First-principles data

When CaPdB2O6 (#148) is calculated with r2SCAN, the mean Bader basin volume V_Bader of Ca is 11.8 Å3, the mean Bader basin volume V_Bader of Pd is 10.7 Å3, the mean Bader basin volume V_Bader of B is 1.6 Å3 and the mean Bader basin volume V_Bader of O is 13.3 Å3.

When Nb3BP (#63) is calculated with r2SCAN, the mean Bader basin volume V_Bader of Nb is 14.2 Å3, the mean Bader basin volume V_Bader of B is 12.0 Å3 and the mean Bader basin volume V_Bader of P is 18.2 Å3.

When BiGeF5 (#1) is calculated with r2SCAN, the mean Bader basin volume V_Bader of Bi is 17.1 Å3, the mean Bader basin volume V_Bader of Ge is 20.1 Å3 and the mean Bader basin volume V_Bader of F is 15.0 Å3.

When SrBa2TeO6 (#148) is calculated with r2SCAN, the mean Bader basin volume V_Bader of Ba is 24.0 Å3, the mean Bader basin volume V_Bader of Sr is 15.2 Å3, the mean Bader basin volume V_Bader of Te is 8.3 Å3 and the mean Bader basin volume V_Bader of O is 14.6 Å3.

We ran r2SCAN on Ga3Ta5B (#193) and found that its mean Bader basin volume V_Bader of Ta is 15.1 Å3, its mean Bader basin volume V_Bader of Ga is 16.8 Å3 and its mean Bader basin volume V_Bader of B is 11.6 Å3.

When GaAu5Sc6 (#65) is calculated with r2SCAN, the mean Bader basin volume V_Bader of Sc is 11.2 Å3, the mean Bader basin volume V_Bader of Au is 28.3 Å3 and the mean Bader basin volume V_Bader of Ga is 23.2 Å3.

We ran r2SCAN+rVV10 on GaCuBr4 (#112) and found that its mean Bader basin volume V_Bader of Cu is 15.6 Å3, its mean Bader basin volume V_Bader of Ga is 12.8 Å3 and its mean Bader basin volume V_Bader of Br is 34.8 Å3.

We ran r2SCAN on ZnCdMg2O4 (#121) and found that its mean Bader basin volume V_Bader of Mg is 5.1 Å3, its mean Bader basin volume V_Bader of Cd is 17.0 Å3, its mean Bader basin volume V_Bader of Zn is 10.9 Å3 and its mean Bader basin volume V_Bader of O is 16.0 Å3.

When Y4BaSi3O13 (#173) is calculated with r2SCAN, the mean Bader basin volume V_Bader of Ba is 20.7 Å3, the mean Bader basin volume V_Bader of Y is 12.7 Å3, the mean Bader basin volume V_Bader of Si is 2.8 Å3 and the mean Bader basin volume V_Bader of O is 14.6 Å3.

When LiRhC2O6 (#148) is calculated with r2SCAN, the mean Bader basin volume V_Bader of Li is 3.1 Å3, the mean Bader basin volume V_Bader of Rh is 11.7 Å3, the mean Bader basin volume V_Bader of C is 2.8 Å3 and the mean Bader basin volume V_Bader of O is 11.8 Å3.

When In8Ba8O19 (#8) is calculated with r2SCAN, the mean Bader basin volume V_Bader of Ba is 24.0 Å3, the mean Bader basin volume V_Bader of In is 15.2 Å3 and the mean Bader basin volume V_Bader of O is 15.5 Å3.

We ran r2SCAN on BaSiF6 (R-3m) and found that its mean Bader basin volume V_Bader of Ba is 24.7 Å3, its mean Bader basin volume V_Bader of Si is 2.3 Å3 and its mean Bader basin volume V_Bader of F is 13.3 Å3.

When Cs6H3IBr2 (#12) is calculated with r2SCAN+rVV10, the mean Bader basin volume V_Bader of Cs is 42.1 Å3, the mean Bader basin volume V_Bader of H is 22.8 Å3, the mean Bader basin volume V_Bader of I is 58.7 Å3 and the mean Bader basin volume V_Bader of Br is 47.8 Å3.

When Mn2Si2O7 (#63) is calculated with r2SCAN+U, the mean Bader basin volume V_Bader of Mn is 9.0 Å3, the mean Bader basin volume V_Bader of Si is 2.8 Å3 and the mean Bader basin volume V_Bader of O is 15.3 Å3.

We ran r2SCAN on Pt2NiMg8 (#71) and found that its mean Bader basin volume V_Bader of Mg is 7.0 Å3, its mean Bader basin volume V_Bader of Ni is 45.8 Å3 and its mean Bader basin volume V_Bader of Pt is 47.5 Å3.

When Ni8GaB2 (C2/m) is calculated with r2SCAN, the mean Bader basin volume V_Bader of Ni is 10.5 Å3, the mean Bader basin volume V_Bader of Ga is 11.4 Å3 and the mean Bader basin volume V_Bader of B is 7.1 Å3.